Simulation summary

At the HSE06 level, the (100) surface of KHI2 in I4/mcm (3.9 Å film) shows a calculated minimum vertical band gap of 5.005 eV.

At the vdW-DF-cx level, strontium zinc oxide (SrZnO2) in R-3m shows an elastic constant C13 of 57.44 GPa, an elastic constant C33 of 207.2 GPa, an elastic constant C44 of 4.46 GPa and a Poisson's ratio from the Hill-averaged bulk and shear moduli of 0.403.